{"compound": "amorphous In-Ga-Zn-O (In:Ga:Zn = 1:4:1)", "system": "O atom (bonded to 3 Ga at 1.82 to 1.99 Å), sample 1, generated by quenching, no defect introduced", "method": "r2SCAN meta-GGA", "remark": "such values missed their lab check; a learned potential made the glass", "quadrupole coupling C_Q of ¹⁷O [MHz]": 4.15, "field-gradient asymmetry η": 0.70}
{"compound": "slab model of the orthorhombic Pbcn HfO2 (100) surface (free-standing, 6 cation layers)", "system": "-3% biaxially strained bare slab, indexed to a 4.9 × 5.7 × 5.2 Å cell", "method": "PBEsol on r2SCAN+rVV10 geometries", "remark": "not checked against measurements; the film left that phase as it relaxed, and what it became depends on the search", "excess energy per surface area (mean of both faces, relative to the equally strained crystal) [J/m²]": 1.442, "energy relative to the bulk monoclinic (P21/c) phase without strain [meV per cation]": 584.4, "magnitude of the difference between its faces' vacuum levels [eV]": 0.00}
{"compound": "amorphous InGaZnO4", "system": "In atom (bonded to 5 O; 3.31 Å from the defect) at an O vacancy holding two H (charge +2; as one H on metal and a hydroxyl; the missing O was bonded to 1 Ga and 3 Zn; nearest metals Zn at 1.8 Å, Zn at 1.9 Å, Zn at 2.7 Å, Ga at 3.1 Å and In at 3.4 Å)", "method": "LAK on r2SCAN geometries", "remark": "such values missed their lab check, which had only other elements; a learned potential made the glass; the sign means little, as η is near 1", "quadrupole coupling C_Q of ¹¹⁵In [MHz]": 95}
{"compound": "amorphous Ga2O3", "system": "Ga atom (bonded to 5 O; 3.32 Å from the defect) at an O vacancy holding one H (charge -1; as H on metal; the missing O was bonded to 3 Ga; nearest metals Ga at 1.1 Å, Ga at 1.6 Å, Ga at 2.5 Å, Ga at 3.1 Å and Ga at 3.4 Å)", "method": "HSE06 on r2SCAN geometries", "remark": "such values missed their lab check; a learned potential made the glass; metals trap two of the electrons, and in HSE06 such forms are almost never as stable as charge +1", "quadrupole coupling C_Q of ⁷¹Ga [MHz]": -15.4}
{"compound": "wurtzite aluminium nitride", "space_group": "P6_3mc", "system": "calcium incorporated on the aluminum sublattice, spin state with total moment 1 μB for defect charge 0 and 0 μB for defect charge -1", "method": "DD-r2SCAN + one-dimensional multiphonon theory with HSE06 coupling", "remark": "from an extrapolated curve; near or past the s-wave limit, so it only shows fast capture; depends on where the coupling is taken; such values missed their lab check badly, and real capture can be far faster", "direct multiphonon capture cross-section at 300 K (hole capture at charge -1) [cm²]": 1.6e-15}
{"compound": "V_O near the orthorhombic Hf0.5Zr0.5O2(100)/amorphous SiO2 interface", "system": "site 1.8 Å inside orthorhombic Hf0.5Zr0.5O2, counted from interface 1, coordinated to 2 Hf and 1 Zr", "method": "HSE06 hybrid DFT", "remark": "one site in one model; shallow levels aren't counted; the defect moves or rebonds away from this site", "stable charge with the Fermi level at the VBM of orthorhombic Hf0.5Zr0.5O2 [e]": 2, "stable charge with the Fermi level at the CBM of orthorhombic Hf0.5Zr0.5O2 [e]": -2}
{"compound": "CH2CHC(O)CCHC_ads on molybdenum (110)", "method": "RPBE//rev-vdW-DF2", "remark": "the same calculation in rev-vdW-DF2 missed its lab check", "formation energy (against CH4(g), H2O(g) and H2(g)) [eV]": 7.05}
{"compound": "dissociative electron attachment to gas-phase MoOCl4 yielding MoOCl3⁻ + Cl", "method": "CCSD(T)//ωB97X-D3(BJ)", "remark": "not checked against measurements; some of this molecule's thresholds have a large triples correction", "thermochemical threshold energy at 0 K [eV]": -1.05}
{"compound": "wurtzite AlN co-doped with Zn (16.7% of cation sites) and Si (16.7% of cation sites)", "system": "cell relaxed to zero stress, single Al32Zn8Si8N48 SQS, lowest-energy polarization inversion path found with no imposed uniformity, 48 f.u.", "method": "GGA-PBEsol", "remark": "not checked against measurements", "switching barrier [meV per formula unit]": 90.3}
{"compound": "(0001) surface of wurtzite CoO bearing 5.7 bridging OH groups per square nanometre, representing cobalt native oxide", "system": "reaction C6H6N* + H* → aniline at a full inhibitor layer of aniline (bound by aniline + OH* → C6H6N* + H2O; 3.6 per nm²), simulation cell cross-section 1.40 nm²", "method": "transition-state theory on HSE06-D3(BJ)//r2SCAN+rVV10", "remark": "r2SCAN+rVV10 missed its lab check on layers' densities and losses; other bonds change too", "Arrhenius activation energy of desorption of the gaseous product (250 °C) [eV]": 1.47, "log10 of the rate constant of desorption of the gaseous product in s⁻¹ (250 °C)": 4.0}
{"compound": "amorphous Al2O3 on amorphous InGaZnO4", "system": "O atom (bonded to 1 Ga at 1.89 Å, 2 Zn at 2.05 to 2.06 Å and 1 In at 2.29 Å; 2.5 Å from the defect's centre; 5.7 Å into the amorphous InGaZnO4 from the interface) at an O vacancy (charge 0; 6.4 Å into the amorphous InGaZnO4 from the interface) in a stack", "method": "r2SCAN ΔSCF on HSE06 geometries", "remark": "atoms' shifts narrowly missed their lab check; one small model of the interface", "core-level O 1s binding-energy shift (relative to the same atom without the defect) [eV]": 0.24}
{"compound": "SiHF* → SiF* + H* on the Si-terminated tetragonal WSi2(112) surface", "method": "harmonic transition-state theory on r2SCAN+rVV10//rev-vdW-DF2", "remark": "the same calculation in rev-vdW-DF2 missed its lab check on barriers; the surface itself rearranges; the barrier may be too low, as DFT didn't follow the whole path", "log10 of the forward rate constant in s⁻¹ (200 °C)": 5.5, "log10 of the forward rate constant in s⁻¹ (300 °C)": 6.7, "log10 of the forward rate constant in s⁻¹ (400 °C)": 7.6, "log10 of the backward rate constant in s⁻¹ (300 °C, per site at unit coverages)": 5.0}
{"compound": "gaseous MoCl4(NMe2)⁺", "system": "cation of: tetrachloro(dimethylamido)molybdenum", "method": "ωB97M-V//ωB97X-D3(BJ)", "ground-state spin multiplicity": 1}
{"compound": "Ta2N (tantalum heminitride)", "space_group": "P-3m1", "system": "randomly placed Al atoms on Ta sites, 3.0 defects per 100 lattice sites, i.e. 5% of the Ta sublattice", "method": "r2SCAN on PBEsol geometries", "rough share of the projected density of states at the Fermi level (on Ta) [%]": 94, "rough share of the projected density of states at the Fermi level (on N) [%]": 6, "rough share of the projected density of states at the Fermi level (on Al) [%]": 0.0}
{"compound": "fluorinated MgO(111), with 13.1 bridging F per nm², after replacing 1.1 O per nm² by 2 F each", "system": "0.92 nm² cell", "method": "r2SCAN+rVV10", "remark": "a rebuilt layer, which a real surface needn't reach", "number of broken back bonds in the cell": 2}
{"compound": "gaseous In(CF3)", "system": "name: (trifluoromethyl)indium", "method": "r2SCAN-D4//ωB97X-D3(BJ)", "remark": "not checked against measurements", "vertical ionization energy [eV]": 8.49, "adiabatic ionization energy [eV]": 7.90, "vertical electron affinity [eV]": 0.82, "adiabatic electron affinity [eV]": 0.91, "anion vertical detachment energy [eV]": 0.94}
{"compound": "the reaction CHOH* → COH* + H* on Al/Co-terminated CoAl(110)", "method": "harmonic transition-state theory on rev-vdW-DF2", "remark": "this method missed its lab check on barriers; no saddle, as the path falls straight to the products", "log10 of the forward rate constant in s⁻¹ (200 °C)": 13.0, "log10 of the forward rate constant in s⁻¹ (300 °C)": 13.1, "log10 of the forward rate constant in s⁻¹ (400 °C)": 13.1, "log10 of the backward rate constant in s⁻¹ (300 °C, per site at unit coverages)": 3.2}
{"compound": "α-diarsenic triselenide", "system": "phosphorus incorporated on the selenium sublattice, 4e site, 2 × As at avg. 2.41 Å, most favorable growth limit for this defect, Δμ(P) = 0 eV, Δμ(Se) = -0.23 eV vs. the elements", "method": "r2SCAN+rVV10 with HSE06 band edges", "remark": "not checked against measurements", "formation energy with Fermi level at valence band top (charge +1) [eV]": 0.27, "formation energy with Fermi level at valence band top (charge 0) [eV]": 1.13, "formation energy with Fermi level at valence band top (charge -1) [eV]": 2.02, "formation energy with Fermi level in mid gap [eV]": 1.02}
{"compound": "gaseous SF4Br", "system": "name: bromotetrafluorosulfur", "method": "r2SCAN-D4//ωB97X-D3(BJ)", "remark": "not checked against measurements; a species has a lower, rearranged form; the neutral has a lower form", "vertical ionization energy [eV]": 10.94, "adiabatic ionization energy (the cation is in loosely held pieces) [eV]": 9.07, "vertical electron affinity [eV]": 2.27, "adiabatic electron affinity [eV]": 4.67}
{"compound": "Ru-doped Σ11 (113)[1-10] symmetric tilt grain boundary in fcc Rh", "system": "X_Rh substitutional at the GB, distance to GB plane 1.3 Å, one X atom per 0.84 nm²", "method": "r2SCAN meta-GGA", "remark": "this method missed its lab check", "segregation energy from a substitutional site in bulk Rh (negative if bound) [eV]": 0.01}
{"compound": "the aqueous equilibrium [Ti(H2O)6]³⁺ + F⁻ ⇌ [TiF(H2O)5]²⁺ + H2O", "method": "PBE0-D3(BJ)/SMD//B3LYP-D4 with no outer waters", "remark": "the same calculation in ωB97M-V/SMD missed its lab check; the method's mean absolute error on like measurements is 8.8 log units", "log10 of the binding constant at 25 °C": 28.3}
{"compound": "cubic zinc telluride", "system": "tantalum interstitial", "method": "r2SCAN+rVV10 with HSE06 band edges", "remark": "a lower state may be missing; spin-orbit coupling matters here, and is left out; less sure for a partly filled d or f shell; a charge may not be stable", "transition level above valence band (0/-1) [eV]": 2.24, "transition level below conduction band (0/-1) [eV]": 0.08}
{"compound": "hydroxylated wurtzite ZnO(10-10), with 3.0 terminal OH, 3.0 bridging OH and 3.0 H2O per nm²", "system": "reaction O-H* + Hf(NEtMe)4 → O-Hf(NEtMe)3* + HNEtMe (first ligand exchange), 1.34 nm² cell", "method": "HSE06-D3(BJ)//r2SCAN+rVV10", "remark": "r2SCAN+rVV10 missed its lab check on barriers; a barrierless path may exist", "activation barrier (from the adsorbed state) [eV]": 0.03, "transition-state energy (relative to the separated reactants) [eV]": -1.38, "reverse barrier (from the adsorbed products) [eV]": 0.20}
{"compound": "a 5-atom Co cluster on bare β-Mo2N(001)", "method": "GGA-PBEsol", "remark": "the same calculation in r2SCAN+rVV10 missed its lab check; reactions weren't searched for, so a lower one may exist", "energy of a form that breaks surface bonds, relative to the lowest intact form [eV]": -0.48}